Calculated properties

## Ag1 Al4 Ni3(110) (P4/mmm), 8.1 Å thick layer
r²SCAN+rVV10 results
work function: 4.76 eV

## Cr1 Fe3 Ir4(100) (I4/mmm), 3.7 Å thick layer
r²SCAN+SOC results
remark: doubtful: it includes the strain energy of another functional's geometry
surface energy: 2.86 J/m²